| Formula | Space group | Theory | Result |
|---|---|---|---|
| Al6(BO3)5F3 | P63/m | r2SCAN | average partial charge on aluminum by Bader partitioning 2.61 e; average partial charge on boron by Bader partitioning 2.43 e; average partial charge on oxygen by Bader partitioning -1.67 e; average partial charge on fluorine by Bader partitioning -0.90 e |
| Y2MgRu2 intermetallic | #71 | r2SCAN | average partial charge on yttrium by Bader partitioning 1.52 e; average partial charge on magnesium by Bader partitioning 1.39 e; average partial charge on ruthenium by Bader partitioning -2.22 e |
| Cu2AlSe3 (copper aluminum selenide) | #9 | r2SCAN | average partial charge on copper by Bader partitioning 0.48 e; average partial charge on aluminum by Bader partitioning 2.20 e; average partial charge on selenium by Bader partitioning -1.05 e |
| KHS4 | #2 | r²SCAN+rVV10 | average partial charge on potassium by Bader partitioning 0.83 e; average partial charge on hydrogen by Bader partitioning 0.12 e; average partial charge on sulfur by Bader partitioning -0.24 e |
| Sc5Au2Sb (scandium gold antimonide) | #140 | r2SCAN | average partial charge on scandium by Bader partitioning 1.43 e; average partial charge on gold by Bader partitioning -2.38 e; average partial charge on antimony by Bader partitioning -2.15 e |
| Ba2SrRhO6 | Fm-3m | r2SCAN | average partial charge on barium by Bader partitioning 1.61 e; average partial charge on strontium by Bader partitioning 1.56 e; average partial charge on rhodium by Bader partitioning 2.05 e; average partial charge on oxygen by Bader partitioning -1.14 e |
| MgNi5Al6 intermetallic | #65 | r2SCAN | average partial charge on magnesium by Bader partitioning 1.56 e; average partial charge on nickel by Bader partitioning -2.07 e; average partial charge on aluminum by Bader partitioning 1.47 e |
| ReAlSi (rhenium aluminum silicide) | #129 | r2SCAN | average partial charge on rhenium by Bader partitioning -2.06 e; average partial charge on aluminum by Bader partitioning 1.69 e; average partial charge on silicon by Bader partitioning 0.36 e |